First-principles data

Ba3Fe2HfO8 (P-3m1) was studied in r2SCAN+U, where its average QTAIM atomic volume of Ba equals 23.8 Å^3, its average QTAIM atomic volume of Fe equals 9.6 Å^3, its average QTAIM atomic volume of Hf equals 9.8 Å^3 and its average QTAIM atomic volume of O equals 15.3 Å^3.
Within r²SCAN, CsCl-type PrZn is found to have an average QTAIM atomic volume of Pr of 24.3 Å^3 and an average QTAIM atomic volume of Zn of 26.4 Å^3.